DFT results

## t-HfO2 (101) slab in vacuum (P42/nmc, 6 cation layers), indexed on a 3.6 × 3.6 × 5.2 Å cell, bare, doped with 2 N for O and 1 O vacancy per 45 Å² cell, dopants in the middle layers
r²SCAN+rVV10 results
remark: not checked against measurements; the doped film is only metastable
layer-resolved mean bond-vector change on doping, cation layer 1 from either surface, face-averaged: 0.18 angstrom
layer-resolved mean bond-vector change on doping, cation layer 2 from either surface, face-averaged: 0.27 angstrom
layer-resolved mean bond-vector change on doping, cation layer 3 from either surface, face-averaged: 0.17 angstrom

## free-standing (001) slab of polar orthorhombic (Pca21) HfO2 with 6 cation layers, polar axis along c, 1×2 supercell (52 Å²) with 2 OH⁻ adsorbed on the positive surface and 2 H⁺ on the negative surface, 2 Lu substituting for Hf and 1 oxygen vacancy, dopants in the outermost cation layer of the negative polar surface
r²SCAN+rVV10 results
remark: not checked against measurements
mean change on doping in the bond vectors of cation layer 1, counted from the polarization's positive face: 0.00 angstrom
mean change on doping in the bond vectors of cation layer 2, counted from the polarization's positive face: 0.01 angstrom
mean change on doping in the bond vectors of cation layer 3, counted from the polarization's positive face: 0.02 angstrom
mean change on doping in the bond vectors of cation layer 4, counted from the polarization's positive face: 0.06 angstrom
mean change on doping in the bond vectors of cation layer 5, counted from the polarization's positive face: 0.24 angstrom
mean change on doping in the bond vectors of cation layer 6, counted from the polarization's positive face: 0.79 angstrom